Within r2SCAN, Bi2TeS2 (R3m) is found to have a distance from the electrons' edge to the other spin's of 0.00 eV, an electrons' distance to the next band at their edge of 0.90 eV, a holes' least distance to the next band, among the states near their edge of 0.51 eV, a hole mass in the lightest direction of 0.36 mₑ, a hole mass in the heaviest direction of 0.70 mₑ and a distance from the holes' edge to the other spin's of 0.00 eV.
Li$_4$GeO$_4$ (Cmcm) was studied in HSE06, where its calculated least direct gap equals 6.19 eV.
Within HSE06 with spin-orbit coupling, PtTe$_2$Cl$_6$ (P-1) is found to have an excess of the least direct gap over the band gap by HSE06 with spin-orbit coupling of 0.36 eV and a narrowing of HSE06's band gap by spin-orbit coupling of -0.01 eV.
Within r2SCAN, Li6ZnGa2 (Cmcm) is found to have a net moment of 0.0 μB per atom.